First-principles data

At the SevenNet-0 (machine-learned potential) level, AlGa3O4F4 in P-6m2, #187 shows a G_Hill of 62.61 GPa, a Young's modulus E in the Hill approximation of 164.4 GPa, an elastic stiffness constant C11 of 231.4 GPa, an elastic stiffness constant C12 of 150.6 GPa, an elastic stiffness constant C13 of 40.99 GPa and an elastic stiffness constant C33 of 393.0 GPa. According to DFT-PBEsol, FrK2I2Cl in Cm, #8 has a conduction-band effective mass of 0.34 m_e.